DFT results

compound, case, theory, remark, result
clean m-HfO2(-111), "surface Hf atom (bonded to 6 O, and to O of the adsorbate; 1.3 Å below the adsorbate-free surface's top heavy atom) beside intact adsorbed iPrOH, areal coverage of 0.76 per square nanometer", r2SCAN+rVV10, -, distance from Hf to its nearest bonded O neighbour 2.09 Å; largest bonded Hf–O distance 2.20 Å; d(Hf–O_ads) 2.21 Å
reaction [RhCl(CO)2]2(g) + SiHCl3(g) + 2 H2(g) → Rh2Si(s) + 4 CO(g) + 5 HCl(g), -, r2SCAN+rVV10//rev-vdW-DF2, "this method missed its lab check, putting depositions too far uphill", "reaction energy without zero-point or thermal corrections 3.60 eV; Δ_rG at 200 °C, p_i = 1 bar for every gas -0.02 eV; Δ_rG at 300 °C, p_i = 1 bar for every gas -0.72 eV; Δ_rG at 400 °C, p_i = 1 bar for every gas -1.41 eV"
excess fluorine atom in a-Ti42Si8N50, mean across supercells, r²SCAN, not checked against measurements; a learned potential made the glass, zero-point correction to the activation energy of permeation (from F2 gas) 0.02 eV
"aqueous conversion of [Mg(NH3)(OH)(H2O)4]⁺ (octahedral, singlet) to [Mg(NH3)(OH)(H2O)2]⁺ (tetrahedral, singlet)", balancing H2O in the liquid state, ωB97M-V/SMD//B3LYP-D4 with no outer waters, not checked against measurements, standard Gibbs energy change at 25 °C 18.5 kJ/mol